Simulation summary

When Ca3Mg2Ga4 [C2/m] is calculated with DFT (r2SCAN), the Θ$_{D}$ (elastic) is 331.7 K.